Simulation summary

Task: estimate the r2SCAN on HSE06 geometries result for Sb_Al in α-Al2O3 (space group R-3c, #167) (q = -3, S = 1/2, approximately C1 symmetry) (remark: this charge is never the stable one).
Answer: total aluminum spin population 0.13 electrons, total oxygen spin population 0.46 electrons and total antimony spin population 0.41 electrons

Q: What does PBEsol on HSE06 geometries give for N_i in 2H-AlN (q = +2, S = 1/2, approximately C1 symmetry)?
A: The total aluminum spin population is 0.09 electrons and the total nitrogen spin population is 0.91 electrons.